Within r²SCAN, CaTaF7 [P21/m] (at 300 K) is found to have a median heat-carrier MFP of 2.8 nm, a thermal-conductivity-weighted median phonon group velocity of 2.0 km s⁻¹ and a median relaxation time τ of the heat carriers of 1.4 ps.
Within r²SCAN, spinel Cr2ZnSe4 (evaluated at temperature T = 600 K) is found to have a median heat-carrier MFP of 56 nm, a thermal-conductivity-weighted median phonon group velocity of 2.5 km s⁻¹ and a median relaxation time τ of the heat carriers of 18 ps.
Al2Mg2Se3S2 [P-3m1] (evaluated at temperature T = 300 K) was studied in r2SCAN+rVV10, where its median heat-carrier MFP equals 38 nm, its thermal-conductivity-weighted median phonon group velocity equals 2.6 km s⁻¹ and its median relaxation time τ of the heat carriers equals 15 ps.
Within r2SCAN+rVV10, VUBa3S6 [R-3c] (evaluated at temperature T = 600 K) is found to have a median heat-carrier MFP of 19 nm, a thermal-conductivity-weighted median phonon group velocity of 2.4 km s⁻¹ and a median relaxation time τ of the heat carriers of 6.8 ps.